Within r2SCAN + spin-orbit coupling, electrons as charge carriers in rubidium aluminate in Fd-3m, No. 227 is found to have a highest power factor over relaxation time (300 K) of 2.6 ×10¹⁰ W/(m K² s), a highest power factor over relaxation time (600 K) of 7.3 ×10¹⁰ W/(m K² s) and a highest power factor over relaxation time (900 K) of 13 ×10¹⁰ W/(m K² s).

Within r2SCAN+U, BFN in Fm-3m, No. 225 (for T = 300 K) is found to have a frequency below which heat is carried (50%) of 85 cm-1 and a frequency below which heat is carried (90%) of 266 cm-1.

Within r2SCAN + spin-orbit coupling, nickel monophosphide in Pbca, No. 61 (remark: The undoped crystal's own electrons and holes change the coefficient by 10 μV/K or more up to 10²¹ per cm³ at 300 K, up to 10²¹ at 600 K and up to 10²¹ at 900 K, and the second set's often at heavier doping and lower temperature too. Those values, of which some even have their sign reversed, hang on the overlap, and on giving electrons and holes the same relaxation time. r2SCAN can close a real gap. HSE06 gives these bands no gap) is found to have a undoped conductivity over relaxation time (c, 300 K) of 110 ×10¹⁸ per Ω m s, a undoped conductivity over relaxation time (c, 600 K) of 110 ×10¹⁸ per Ω m s and a undoped conductivity over relaxation time (c, 900 K) of 110 ×10¹⁸ per Ω m s.

Within HSE06 + spin-orbit coupling, electrons as charge carriers in wurtzstannite copper zinc silicon selenide is found to have a highest power factor over relaxation time (300 K) of 3.3 ×10¹⁰ W/(m K² s), a highest power factor over relaxation time (600 K) of 14 ×10¹⁰ W/(m K² s) and a highest power factor over relaxation time (900 K) of 28 ×10¹⁰ W/(m K² s).

Within r2SCAN, HfTi2N in Cmmm, No. 65 is found to have a highest mode slope of 4.5 cm-1/GPa, a highest mode Gruneisen parameter of 1.09, a least Gruneisen parameter of modes from 50 cm-1 of 0.65 and a bulk modulus of 157 GPa.

Within r2SCAN + spin-orbit coupling, electrons in YScO3 in R-3 is found to have a Seebeck coefficient at 600 K (doping 1e+18 per cm³) of -796 μV/K, a Seebeck coefficient at 600 K (doping 1e+19 per cm³) of -598 μV/K, a Seebeck coefficient at 600 K (doping 1e+20 per cm³) of -400 μV/K and a Seebeck coefficient at 600 K (doping 1e+21 per cm³) of -211 μV/K.

SrAgScS3 in P21/m, No. 11 was studied in HSE06 + spin-orbit coupling, where its undoped conductivity over relaxation time (900 K) equals 0.00027 ×10¹⁸ per Ω m s.

Valence-band holes in K5Te3 in I4/m, No. 87 was studied in r2SCAN + spin-orbit coupling (remark: The undoped crystal's own electrons and holes change the coefficient by 10 μV/K or more up to 10¹⁹ per cm³ at 300 K, up to 10²¹ at 600 K and up to 10²¹ at 900 K, and the second set's often at heavier doping and lower temperature too. Those values, of which some even have their sign reversed, hang on the gap, and on giving electrons and holes the same relaxation time. r2SCAN usually makes a gap too narrow. HSE06 gives these bands a gap of 0.75 eV; The holes are so heavy that they may hop rather than move in bands, which the calculation assumes), where its highest power factor over relaxation time (300 K) equals 4.6 ×10¹⁰ W/(m K² s), its highest power factor over relaxation time (600 K) equals 4.0 ×10¹⁰ W/(m K² s) and its highest power factor over relaxation time (900 K) equals 0.0063 ×10¹⁰ W/(m K² s).

Within r2SCAN, GaRhF6 in R-3, No. 148 (remark: without LO-TO splitting) is found to have a highest zone-center phonon frequency of 637 cm-1.

Within r2SCAN+rVV10 and PBEsol+U, CsHoCoSe3 in Cmcm is found to have a highest polar longitudinal frequency of 255 cm-1.

Ag2SnSiTe4 in Fmm2, No. 42 was studied in r2SCAN+rVV10 (remark: without LO-TO splitting), where its highest zone-center phonon frequency equals 354 cm-1.

La3ScO6 in R-3, No. 148 (for T = 600 K) was studied in r2SCAN, where its frequency below which heat is carried in 100 nm grains (50%) equals 56 cm-1 and its frequency below which heat is carried in 100 nm grains (90%) equals 143 cm-1.

Within r2SCAN, SrCaTiO4 in I4mm, No. 107 is found to have a strongest Raman line of 619 cm-1, a strongest Raman line percent of area of 69, a strongest Raman line efficiency of 170 ×10⁻⁹ per cm per sr, a total Raman efficiency of 250 ×10⁻⁹ per cm per sr and a mean electronic permittivity of 4.60.

Gd3CuGeS7 in P63, No. 173 was studied in r2SCAN, where its rms displacement at 298 K (Gd, c) equals 0.094 Å, its rms displacement at 298 K (Gd, perpendicular to c) equals 0.084 Å, its rms displacement at 298 K (Cu, c) equals 0.139 Å, its rms displacement at 298 K (Cu, perpendicular to c) equals 0.089 Å, its rms displacement at 298 K (Ge, c) equals 0.073 Å and its rms displacement at 298 K (Ge, perpendicular to c) equals 0.085 Å.

Within r2SCAN + spin-orbit coupling, electrons as charge carriers in niobia in C2, No. 5 is found to have a Seebeck coefficient at 300 K (doping 1e+18 per cm³) of -585 μV/K, a Seebeck coefficient at 300 K (doping 1e+19 per cm³) of -388 μV/K, a Seebeck coefficient at 300 K (doping 1e+20 per cm³) of -200 μV/K and a Seebeck coefficient at 300 K (doping 1e+21 per cm³) of -68 μV/K.

Within r2SCAN+rVV10, Rb4CaBr6 in R-3c is found to have an isochoric specific heat at 298 K of 0.313 J/(g K).

Within r2SCAN + spin-orbit coupling, valence-band holes in sulphohalite (Na6(SO4)2ClF) (remark: The holes are so heavy that they may hop rather than move in bands, which the calculation assumes) is found to have a Seebeck coefficient at 900 K (doping 1e+18 per cm³) of 928 μV/K, a Seebeck coefficient at 900 K (doping 1e+19 per cm³) of 729 μV/K, a Seebeck coefficient at 900 K (doping 1e+20 per cm³) of 530 μV/K and a Seebeck coefficient at 900 K (doping 1e+21 per cm³) of 329 μV/K.

Valence-band holes in CASN in P21, No. 4 was studied in r2SCAN + spin-orbit coupling, where its Seebeck coefficient at 600 K (doping 1e+18 per cm³) equals 726 μV/K, its Seebeck coefficient at 600 K (doping 1e+19 per cm³) equals 528 μV/K, its Seebeck coefficient at 600 K (doping 1e+20 per cm³) equals 330 μV/K and its Seebeck coefficient at 600 K (doping 1e+21 per cm³) equals 146 μV/K.

Within r2SCAN+rVV10 and r2SCAN, BaGeAs2 in I-42d is found to have a largest shear thickness coupling k2 of 6.2 %, a largest clamped film e31f of 0.86 C/m² and a largest harvesting figure of 4.7 GPa.

BaAu in Pnma, No. 62 was studied in r2SCAN, where its percent change of axes for 1 percent of volume (a) equals 0.42, its percent change of axes for 1 percent of volume (b) equals 0.13 and its percent change of axes for 1 percent of volume (c) equals 0.45.

Within r2SCAN+rVV10, ordered Ga0.25Al0.75Sb in P-43m, No. 215 is found to have an isochoric specific heat at 298 K of 0.287 J/(g K).

Within r2SCAN+U, Ca2CrO4Cl in Pbcm, No. 57 is found to have a vibrational free energy (50 K) of 61 meV/atom, a vibrational free energy (100 K) of 60 meV/atom, a vibrational free energy (200 K) of 49 meV/atom, a vibrational free energy (298 K) of 29 meV/atom, a vibrational free energy (600 K) of -67 meV/atom and a vibrational free energy (1000 K) of -250 meV/atom.

GdY3V4O16 in C222, No. 21 (for T = 600 K) was studied in r2SCAN, where its lattice thermal conductivity equals 3.6 W/(m K), its isotopically pure lattice thermal conductivity equals 3.6 W/(m K), its lattice thermal conductivity in 100 nm grains equals 3.0 W/(m K), its lattice thermal diffusivity equals 1.3 mm²/s, its isochoric heat capacity equals 2.80 MJ/(m³ K) and its heat capacity weighted anharmonic linewidth percent of frequency equals 4.5.

Within r2SCAN+U+rVV10, In2Cr2F7 in Cmmm (remark: has imaginary modes; without LO-TO splitting) is found to have a highest zone-center phonon frequency of 391 cm-1.